When Ti on Si's site next to interstitial C in 4H-SiC (space group P63mc) (4H polytype, charge -2, on the Si site with 4 C at 1.88 to 1.89 Å and the C site with 4 Si at 1.88 to 1.90 Å) is calculated with r²SCAN, the net Bader charge of one carbon atom located 2.8 Å from the centre of the defect is -2.60 e, the average Bader charge of 3 Si atoms 2.9 Å from the defect center is 2.74 e, the net Bader charge of one carbon atom located 2.9 Å from the centre of the defect is -2.74 e, the net Bader charge of one carbon atom located 3.1 Å from the centre of the defect is -2.74 e, the net Bader charge of one silicon atom located 3.6 Å from the centre of the defect is 2.71 e and the net Bader charge of one carbon atom located 3.6 Å from the centre of the defect is -2.71 e.
When a C atom (bonded to 3 C and As) of intact adsorbed AsH2(tBu) on Cu(111) (clean surface) (coverage = 1.14/nm2) is calculated with r²SCAN on r²SCAN+rVV10 geometries (remark: the hole is probably overscreened in this small cell), the atoms-in-molecules (AIM) charge on C with the core vacancy present and its charge counted is -1.06 e and the change in adsorbate Bader electron population from the ground state to the core-hole state (overestimates electron transfer) is 0.59.
When a C atom (bonded to 3 H and In; one of 3 alike) of intact adsorbed InMe3 on (001)-oriented anatase TiO2 after surface hydroxylation (4.7 × 10¹⁴ terminal OH groups/cm²) (coverage = 0.78/nm2) is calculated with r²SCAN on r²SCAN+rVV10 geometries (remark: the real surface's full reconstruction is left out), the ground-state partial charge on C from Bader analysis is -0.39 e, the atoms-in-molecules (AIM) charge on C with the core vacancy present and its charge counted is -1.20 e, the change in adsorbate Bader electron population from the ground state to the core-hole state (overestimates electron transfer) is 0.08 and the range of initial-state C 1s core-level shifts among like atoms (max − min) is 0.11 eV.
When a C atom (in CH6AlN2; bonded to 3 H and Al) of the adsorbed product of the step O-AlMe2* + N2H4 → O-AlMe(NHNH2)* + CH4 (earlier: AlMe3 monomer binds at O-H and loses Me as CH4) on α-cristobalite SiO2(101) surface with 4.9 single silanol groups per nm² (coverage = 0.61/nm2) is calculated with r²SCAN on r²SCAN+rVV10 geometries (remark: the product may have lower forms), the ground-state partial charge on C from Bader analysis is -0.72 e, the atoms-in-molecules (AIM) charge on C with the core vacancy present and its charge counted is -1.36 e and the change in adsorbate Bader electron population from the ground state to the core-hole state (overestimates electron transfer) is 0.10.
We ran r²SCAN on r²SCAN+rVV10 geometries on a C atom (bonded to 3 H and Al; C-Al 1.98 Å) of intact adsorbed AlHMe2 on Ir(111) (clean surface) (coverage = 0.98/nm2) (remark: at best metastable, as a reacted form is lower) and found that its ground-state partial charge on C from Bader analysis is -0.76 e, its atoms-in-molecules (AIM) charge on C with the core vacancy present and its charge counted is -1.48 e and its change in adsorbate Bader electron population from the ground state to the core-hole state (overestimates electron transfer) is 0.41.
When a C atom (bonded to H, 2 C and Mg; one of 2 alike) of adsorbed MgCp2 (with a ligand detached from its metal) on amorphous Al2O3 with 7.2 OH per nm² (coverage 0.90 per nm²) is calculated with r²SCAN on r²SCAN+rVV10 geometries (remark: one small patch, and a learned potential made the glass; the surface is metastable, as it has a lower form; partly dissociated, with a bond stretched by over 18%; a bond of the surface opens), the ground-state partial charge on C from Bader analysis is -0.27 e, the atoms-in-molecules (AIM) charge on C with the core vacancy present and its charge counted is -1.30 e, the change in adsorbate Bader electron population from the ground state to the core-hole state (overestimates electron transfer) is 0.11 and the range of initial-state C 1s core-level shifts among like atoms (max − min) is 0.08 eV.
When a C atom (in C6H17HfN2O; bonded to 3 H and C; one of 2 alike) of the adsorbed product of the step O-Hf(NEtMe)3* + H2O → O-Hf(NEtMe)2(OH)* + HNEtMe (earlier: Hf(NEtMe)4 binds at O-H and loses NEtMe as HNEtMe) on amorphous HfO2 with 6.7 OH per nm² (coverage 0.84 per nm²) is calculated with r²SCAN on r²SCAN+rVV10 geometries (remark: one small patch, and a learned potential made the glass; the product may have lower forms), the ground-state partial charge on C from Bader analysis is 0.11 e, the atoms-in-molecules (AIM) charge on C with the core vacancy present and its charge counted is -1.07 e, the change in adsorbate Bader electron population from the ground state to the core-hole state (overestimates electron transfer) is 0.10 and the range of initial-state C 1s core-level shifts among like atoms (max − min) is 0.20 eV.
When a C atom (in C6H17HfN2O; bonded to 3 H and C; one of 2 alike) of the adsorbed product of the step O-Hf(NEtMe)3* + H2O → O-Hf(NEtMe)2(OH)* + HNEtMe (earlier: Hf(NEtMe)4 binds at O-H and loses NEtMe as HNEtMe) on hydroxylated (-111) face of monoclinic-phase ZrO2 bearing 4.5 bridging OH groups per square nanometer (coverage = 0.75/nm2) is calculated with r²SCAN on r²SCAN+rVV10 geometries (remark: the product may have lower forms), the ground-state partial charge on C from Bader analysis is 0.00 e, the atoms-in-molecules (AIM) charge on C with the core vacancy present and its charge counted is -1.11 e and the change in adsorbate Bader electron population from the ground state to the core-hole state (overestimates electron transfer) is 0.12.
When a C atom (bonded to 3 H and Al; C-Al 1.98 Å) of intact adsorbed AlMe3 on β-Si3N4(10-10) surface with 4.5 NH2 and 4.5 NH groups per nm² (coverage = 0.76/nm2) is calculated with r²SCAN on r²SCAN+rVV10 geometries, the ground-state partial charge on C from Bader analysis is -0.66 e, the atoms-in-molecules (AIM) charge on C with the core vacancy present and its charge counted is -1.33 e and the change in adsorbate Bader electron population from the ground state to the core-hole state (overestimates electron transfer) is 0.07.
We ran r²SCAN on r²SCAN+rVV10 geometries on a C atom (bonded to O and 2 C, and to O of the surface) of intact adsorbed hexafluoroacetylacetone (enol) on clean In2O3(111) (bixbyite, space group Ia-3) (coverage = 0.56/nm2) and found that its ground-state partial charge on C from Bader analysis is 1.04 e, its atoms-in-molecules (AIM) charge on C with the core vacancy present and its charge counted is -0.06 e and its change in adsorbate Bader electron population from the ground state to the core-hole state (overestimates electron transfer) is 0.67.
When a C atom (bonded to 2 C and 2 Co) of intact adsorbed dicobalt hexacarbonyl tert-butylacetylene on bare NiSi(010), in the setting Pnma, whose b is the shortest axis (coverage 0.44 per nm²) is calculated with r²SCAN on r²SCAN+rVV10 geometries (remark: the thin slab distorts; the surface is metastable, as it has a lower form; partly dissociated, with a bond stretched by over 18%; a bond of the surface opens), the ground-state partial charge on C from Bader analysis is -0.21 e, the atoms-in-molecules (AIM) charge on C with the core vacancy present and its charge counted is -1.12 e and the change in adsorbate Bader electron population from the ground state to the core-hole state (overestimates electron transfer) is 0.79.